Simulation summary

La2Rh2Au in P4/mbm / r2SCAN meta-GGA / electronic DOS in a window of about ±0.4 eV centered on the Fermi energy: 0.577 states/eV per atom
Ru4Rh5 in I4/mmm, neutral Rh vacancy (next to 6 Rh and 6 Ru), 27-atom cell / mBEEF / electronic DOS in a window of about ±0.4 eV centered on the Fermi energy: 1.032 states/eV per atom
Co6Ni3Cu in Amm2 / BEEF-vdW / electronic DOS in a window of about ±0.4 eV centered on the Fermi energy: 1.054 states/eV per atom / spin polarization near the Fermi level: -71.27 % / maximum local spin moment: 1.694 μ_B
Ni5Cu6 in C2/m / r2SCAN meta-GGA / electronic DOS in a window of about ±0.4 eV centered on the Fermi energy: 1.117 states/eV per atom
ordered Sn0.5Ge0.125Si0.375 in R3m, point defect V_Si× (next to 4 Si), supercell of 32 atoms / HSE06 hybrid DFT (remark: doubtful: the average over energy may be far from the value at the Fermi level itself, and can even change the other way) / electronic DOS in a window of about ±0.4 eV centered on the Fermi energy: 0.174 states/eV per atom
perovskite Ti3AlC / DFT (PBEsol) / electronic DOS in a window of about ±0.4 eV centered on the Fermi energy: 0.664 states/eV per atom
Be17Hf2 in R-3m, point defect Ta_Hf, 1/4 substitution / r2SCAN meta-GGA / electronic DOS in a window of about ±0.4 eV centered on the Fermi energy: 0.149 states/eV per atom
ordered W1.5Mo1.5Al in Pmm2 / HSEsol / electronic DOS in a window of about ±0.4 eV centered on the Fermi energy: 0.344 states/eV per atom / Voigt–Reuss–Hill shear modulus: 153.0 GPa / Hill Young's modulus EH: 386.5 GPa / Poisson's ratio νH in the Hill approximation: 0.263 / polycrystalline longitudinal sound velocity: 6.172 km/s / speed of sound (shear waves, polycrystal): 3.498 km/s
Hf3Ge2 in P4/mbm, vanadium substituting for Ge, 1/12 substitution / DFT-LDA / electronic DOS in a window of about ±0.4 eV centered on the Fermi energy: 0.693 states/eV per atom
Hf6ZrCN6 in R3m, neutral C-on-N antisite (site 2 of 6), 56-atom cell / DFT (PBEsol) / electronic DOS in a window of about ±0.4 eV centered on the Fermi energy: 0.273 states/eV per atom
Ni2CuZn5 in I4/mmm / r2SCAN meta-GGA / electronic DOS in a window of about ±0.4 eV centered on the Fermi energy: 0.381 states/eV per atom
NbPd2Al3 in P4/mmm / DFT-LDA / electronic DOS in a window of about ±0.4 eV centered on the Fermi energy: 0.375 states/eV per atom
Mo9NiSi6 in C2, point defect Si_Mo× (15-fold site), supercell of 32 atoms / DFT-LDA / electronic DOS in a window of about ±0.4 eV centered on the Fermi energy: 0.620 states/eV per atom
ScRuGa in P-62m, point defect V_Ga× (next to 3 Ru and 6 Sc), supercell of 27 atoms / r²SCAN+SOC / electronic DOS in a window of about ±0.4 eV centered on the Fermi energy: 0.506 states/eV per atom
ScCo2C in P6222, point defect V_Co×, supercell of 36 atoms / HSE06 hybrid DFT / electronic DOS in a window of about ±0.4 eV centered on the Fermi energy: 0.419 states/eV per atom
Co2ZrSi2 in I4/mmm, point defect Ga_Co, 1/10 substitution / r2SCAN meta-GGA / electronic DOS in a window of about ±0.4 eV centered on the Fermi energy: 0.523 states/eV per atom
YbOs2 in P63/mmc, point defect Sr_Yb, 1/12 substitution / r2SCAN meta-GGA / electronic DOS in a window of about ±0.4 eV centered on the Fermi energy: 2.798 states/eV per atom
Au7Al3 in P63mc / HSE06 hybrid DFT / electronic DOS in a window of about ±0.4 eV centered on the Fermi energy: 0.236 states/eV per atom
Ti7PtC5 in Cm, dopants close together / r²SCAN+SOC / electronic DOS in a window of about ±0.4 eV centered on the Fermi energy: 0.499 states/eV per atom
InAl5N3P3 in P3m1, Si substituting for N (site 1 of 3), 1 in 12 / HSE06 hybrid DFT / electronic DOS in a window of about ±0.4 eV centered on the Fermi energy: 0.038 states/eV per atom
ScCr3W2 in Cm / r2SCAN meta-GGA / electronic DOS in a window of about ±0.4 eV centered on the Fermi energy: 0.855 states/eV per atom
V2MoMn in Pmma / HSE06 hybrid DFT / electronic DOS in a window of about ±0.4 eV centered on the Fermi energy: 0.453 states/eV per atom
Zr2VAl3 in R-3m / HSE06 hybrid DFT / electronic DOS in a window of about ±0.4 eV centered on the Fermi energy: 0.613 states/eV per atom
Zr16Zn15Cu in Fm-3m / HISS / electronic DOS in a window of about ±0.4 eV centered on the Fermi energy: 0.341 states/eV per atom